MgCd3S2Se2 (space group R3m, rhombohedral) (on the lattice of MgPb3S2Se2) was studied in MACE-MPA-0 (machine-learned potential) (remark: without LO-TO splitting), where its top optical phonon equals 268 cm-1.